DFT results

According to DFT (PBE), Rb3AgBr4 in Pm-3m has a shear modulus (Hill average) of 6.81 GPa, a Young's modulus (Hill average) of 17.67 GPa, a highest zone-centre vibration of the computed cell of 110.6 cm⁻¹, a Poisson's ratio (Hill average) of 0.298, a longitudinal speed of sound in a polycrystal of 2.536 km/s and a transverse speed of sound in a polycrystal of 1.359 km/s.